Calculated properties

Measurements on PbF2 (CaF2 type, Fm-3m) find a band gap of 5.0 eV (approximate). Measurements on PbF2 (phase not stated) find a density of 8.44 g/cm³ (298 K). Calculations on PbF<sub>2</sub> [P4/nmm] with r2SCANh yield a calculated smallest direct gap of 5.28 eV, a ρ of 8.75 g/cm3 and an energy relative to competing phases of 28 meV/atom. Calculations on CoRh(BO<sub>3</sub>)<sub>2</sub> [R-3] (treated as non-magnetic) with r2SCAN+U yield an enthalpy of formation of -1.9 eV atom⁻¹. With DFT (PBE), we obtain for TaOsB [P-62m] an incompressibility of 312 GPa. Calculations on Li4FeO5 [P-1] with r2SCAN meta-GGA yield a magnetic moment of 0.0 μ_B/atom. Calculations on CsPH<sub>2</sub> [Amm2] with G0W0 with the Bethe-Salpeter equation (from r2SCAN) yield a G0W0-BSE energy of the first direct exciton of 3.50 eV and a calculated electron–hole binding energy counted in the optical gap E<sub>opt</sub> of 0.72 eV. With r2SCAN meta-GGA, we obtain for Ag<sub>2</sub>BeSiS<sub>4</sub> [I-4] an enthalpy of formation of -0.7 eV atom⁻¹. With DFT (PBE), we obtain for CaMgNi<sub>4</sub> [F-43m] a ρ of 5.75 g/cm3, a crystal binding energy relative to isolated atoms of 3.94 eV atom⁻¹ and a density of states at the Fermi energy of 1.36 per eV per atom. Calculations on Ca<sub>3</sub>MnN<sub>3</sub>H [P6<sub>3</sub>/m] with r2SCAN meta-GGA yield a magnetic moment of 0.0 μ_B/atom. With PBE+D3, we obtain for P<sub>2</sub>O<sub>2</sub>F<sub>4</sub> [P2<sub>1</sub>/m] a magnetic moment of 0.0 μ_B/atom. With r2SCAN+U, we obtain for CoWF6 [C2] a ρ of 5.83 g/cm3 and an energy relative to competing phases of 11 meV/atom. With r2SCAN+rVV10, we obtain for RhTeCl [P-3m1] a calculated minimum vertical gap of the isolated monolayer minus its band gap of 0.14 eV, an ionisation energy of a free-standing layer of 6.36 eV, a vacuum potential step across an isolated monolayer of 1.32 eV, a calculated ΔE<sub>g</sub> (free-standing 1L − bulk) of 0.90 eV and an areal magnetization of an isolated monolayer of 0 μB per nm². In experiments on AgBi3S5 (C2/m), the density is 6.8 g/cm³ (pycnometer). With r2SCAN+D4, we obtain for AgBi<sub>3</sub>S<sub>5</sub> [P6<sub>3</sub>/mcm] a ρ of 7.53 g/cm3. Calculations on LiCrTiO4 [P4122] with r2SCAN+U yield a maximum local magnetic moment of 2.40 Bohr magnetons, a magnetic polarization J of 0.00 T and a FM stabilisation energy against the most favourable competing order of -22 meV per magnetic atom. With r2SCAN meta-GGA, we obtain for K<sub>2</sub>Hg<sub>2</sub>O<sub>3</sub> [Pmmn] a magnetic moment of 0.0 μ_B/atom. With r2SCAN meta-GGA, we obtain for Ti<sub>2</sub>RuRh [Fm-3m] a magnetic moment of 0.0 μ_B/atom. With r2SCAN meta-GGA, we obtain for KAuS<sub>2</sub> [Pbam] an incompressibility of 26 GPa. With r2SCAN meta-GGA, we obtain for Be<sub>2</sub>AlCN [Pnma] a ρ of 2.82 g/cm3, an energy relative to competing phases of 135 meV/atom and a crystal binding energy relative to isolated atoms of 5.41 eV atom⁻¹. With DFT (PBE), we obtain for PrPdPtB [P3<sub>2</sub>12] a ρ of 10.68 g/cm3, an energy relative to competing phases of 10 meV/atom and a density of states at the Fermi energy of 0.31 per eV per atom. Calculations on CuMoCl5 [C2/m] with r2SCAN+rVV10 yield a magnetic moment of 0.0 μ_B/atom. Calculations on Na(ClO<sub>4</sub>)He<sub>4</sub> [F-43m] with DD-r2SCANH yield an excess of the smallest direct bandgap over the fundamental bandgap at the DD-r2SCANH level of 0.00 eV. When MnO2 (β, P42/mnm) is measured, the band gap is 0.26 eV. With PBEsol+DMFT at 600 K, paramagnetic, we obtain for pyrolusite (MnO<sub>2</sub>) (double counting: following, kelvin: 600) an E<sub>g</sub> (DMFT, paramagnetic) of 1.6 eV, a largest long-lived local moment along one axis in paramagnetic DMFT of 2.9 Bohr magnetons and a largest equal-time local moment ⟨m_z²⟩^(1/2) from dynamical mean-field theory (DMFT) of 3.11 Bohr magnetons. Experiment gives SnO2 (P42/mnm) a band gap of 3.54 eV. Calculations on SnO2 [Cmmm] with HSE06 hybrid DFT yield a calculated electronic band gap of 1.6 eV. Calculations on TlCuCrF<sub>6</sub> [C2/c] with r2SCAN+rVV10 yield an enthalpy of formation of -2.5 eV atom⁻¹. Calculations on GdCr3Ge2 [P6/mmm] with r2SCAN meta-GGA yield a shear modulus μ of 73.1 GPa and a Young modulus of 171 GPa.